First-principles data

With ωB97M-V//ωB97X-D3(BJ), we obtain for the reaction of SiH₃N(CH₃)₂ with CH₃CH(CH₃)OH to form SiH₃OCH(CH₃)₂ and HN(CH₃)₂ in the gas phase a ΔrH(298 K) of -40.6 kJ/mol, a molar Gibbs energy change on reaction at 100 °C and a pressure of 1 bar of -39.5 kJ/mol, a molar Gibbs energy change on reaction at 200 °C and a pressure of 1 bar of -38.6 kJ/mol, a molar Gibbs energy change on reaction at 300 °C and a pressure of 1 bar of -37.6 kJ/mol and a molar Gibbs energy change on reaction at 400 °C and a pressure of 1 bar of -36.5 kJ/mol.
With ωB97M-V//ωB97X-D3(BJ), we obtain for the gas-phase ligand exchange Ta((CH3)3CN)(N(CH3)2)3 + Al(CH3)2Cl → Ta((CH3)3CN)(N(CH3)2)2Cl + Al(N(CH3)2)(CH3)2 (remark: not checked against measurements) a ΔrH(298 K) of -17.5 kJ/mol, a molar Gibbs energy change on reaction at 100 °C and a pressure of 1 bar of -17.2 kJ/mol, a molar Gibbs energy change on reaction at 200 °C and a pressure of 1 bar of -17.3 kJ/mol, a molar Gibbs energy change on reaction at 300 °C and a pressure of 1 bar of -17.4 kJ/mol and a molar Gibbs energy change on reaction at 400 °C and a pressure of 1 bar of -17.5 kJ/mol.
With r²SCAN-D4//ωB97X-D3(BJ), we obtain for the gas-phase abstraction Ta((CH3)3CN)(N(CH3)2)3 + OH → Ta(CH3C(CH2)(CH3)N)(N(CH3)2)3 + H2O (remark: the same calculation in ωB97M-V missed its lab check on transition metals' reaction enthalpies) a ΔrH(298 K) of -70.6 kJ/mol.
Calculations on the reaction of HfCl₄ with HBr to form HfBrCl₃ and HCl in the gas phase with PBE0-D3(BJ)//ωB97X-D3(BJ) (remark: the same calculation in ωB97M-V missed its lab check on transition metals' reaction enthalpies) yield a ΔrH(298 K) of 0.5 kJ/mol.
Calculations on the gas-phase protolysis Hf(N(CH3)2)4 + (CH3)3CNH2 → Hf((CH3)3CNH)(N(CH3)2)3 + HN(CH3)2 with ωB97M-V//ωB97X-D3(BJ) (remark: this method missed its lab check on transition metals' reaction enthalpies) yield a ΔrH(298 K) of -4.3 kJ/mol, a molar Gibbs energy change on reaction at 100 °C and a pressure of 1 bar of -1.5 kJ/mol, a molar Gibbs energy change on reaction at 200 °C and a pressure of 1 bar of -0.7 kJ/mol, a molar Gibbs energy change on reaction at 300 °C and a pressure of 1 bar of 0.2 kJ/mol and a molar Gibbs energy change on reaction at 400 °C and a pressure of 1 bar of 1.0 kJ/mol.
With PBE0-D3(BJ)//ωB97X-D3(BJ), we obtain for the reaction of CrO₂Cl₂ with HI to form CrO₂ClI and HCl in the gas phase (remark: the same calculation in ωB97M-V missed its lab check on transition metals' reaction enthalpies) a ΔrH(298 K) of -14.4 kJ/mol.
Calculations on the bimolecular gas-phase O-transfer step from MoBr₄ + N₂O to MoOBr₄ + N₂ with PBE0-D3(BJ)//ωB97X-D3(BJ) (remark: the same calculation in ωB97M-V missed its lab check on transition metals' reaction enthalpies) yield a ΔrH(298 K) of -220.9 kJ/mol.
Calculations on the reaction of TiF₄ with CH₃CH₂OH to form Ti(CH₃CH₂O)F₃ and HF in the gas phase with PBE0-D3(BJ)//ωB97X-D3(BJ) (remark: the same calculation in ωB97M-V missed its lab check on transition metals' reaction enthalpies) yield a ΔrH(298 K) of 16.4 kJ/mol.
Calculations on the reaction of TiFI₃ with HI to form TiI₄ and HF in the gas phase with ωB97M-V//ωB97X-D3(BJ) (remark: this method missed its lab check on transition metals' reaction enthalpies) yield a ΔrH(298 K) of 40.7 kJ/mol, a molar Gibbs energy change on reaction at 100 °C and a pressure of 1 bar of 50.0 kJ/mol, a molar Gibbs energy change on reaction at 200 °C and a pressure of 1 bar of 53.1 kJ/mol, a molar Gibbs energy change on reaction at 300 °C and a pressure of 1 bar of 56.3 kJ/mol and a molar Gibbs energy change on reaction at 400 °C and a pressure of 1 bar of 59.6 kJ/mol.
Calculations on the gas-phase abstraction Ta(CH3)3Cl2 + Cl → Ta(CH2)(CH3)2Cl2 + HCl with ωB97M-V//ωB97X-D3(BJ) (remark: this method missed its lab check on transition metals' reaction enthalpies) yield a ΔrH(298 K) of -24.3 kJ/mol, a molar Gibbs energy change on reaction at 100 °C and a pressure of 1 bar of -38.8 kJ/mol, a molar Gibbs energy change on reaction at 200 °C and a pressure of 1 bar of -42.9 kJ/mol, a molar Gibbs energy change on reaction at 300 °C and a pressure of 1 bar of -47.0 kJ/mol and a molar Gibbs energy change on reaction at 400 °C and a pressure of 1 bar of -51.2 kJ/mol.
With r²SCAN-D4//ωB97X-D3(BJ), we obtain for the gas-phase protolysis SiH(N(CH3)2)3 + CH3OH → Si(N(CH3)2)3(OCH3) + H2 a ΔrH(298 K) of -117.4 kJ/mol.
With r²SCAN-D4//ωB97X-D3(BJ), we obtain for the gas-phase insertion Si(CH3)3(N(CH3)2) + GeH2 → CH3GeH2Si(CH3)2N(CH3)CH3 a ΔrH(298 K) of -167.7 kJ/mol.
With r²SCAN-D4//ωB97X-D3(BJ), we obtain for the vapor-phase ligand metathesis of MoO₂F₂ with BCl₃ giving MoO₂ClF and BCl₂F (remark: not checked against measurements) a ΔrH(298 K) of -59.1 kJ/mol.
Calculations on the gas-phase abstraction MoCl4 + SiCl3 → MoCl3 + SiCl4 with ωB97M-V//ωB97X-D3(BJ) (remark: this method missed its lab check on transition metals' reaction enthalpies) yield a ΔrH(298 K) of -143.4 kJ/mol, a molar Gibbs energy change on reaction at 100 °C and a pressure of 1 bar of -137.8 kJ/mol, a molar Gibbs energy change on reaction at 200 °C and a pressure of 1 bar of -136.5 kJ/mol, a molar Gibbs energy change on reaction at 300 °C and a pressure of 1 bar of -135.2 kJ/mol and a molar Gibbs energy change on reaction at 400 °C and a pressure of 1 bar of -133.9 kJ/mol.
Calculations on the gas-phase protolysis Sc(Me-amd)3 + HI → Sc(Me-amd)2I + HMe-amd (HMe-amd: N,N'-dimethylacetamidine, Me-amd: N,N'-dimethylacetamidinate) with PW6B95-D3(BJ)//ωB97X-D3(BJ) (remark: the same calculation in ωB97M-V missed its lab check on transition metals' reaction enthalpies) yield a ΔrH(298 K) of -47.0 kJ/mol.
With CCSD(T)//ωB97X-D3(BJ), we obtain for the vapor-phase ligand metathesis of RhH₂F₄ with AlH₃ giving RhH₃F₃ and AlH₂F (remark: not checked against measurements; a species has a lower, rearranged form; a species is a high-lying quartet, not what would really form) a ΔrH(298 K) of -339.2 kJ/mol.